First-principles data

Formula & Symmetry & Theory & Remark & Mixing enthalpy with respect to Pa-3 RuSe2 and Pa-3 IrSe2 [meV per atom] \\
\hline
IrRu3Se8 & #148 & DFT (LDA) & doubtful: it includes the strain energy of another functional's geometry & -13.81 \\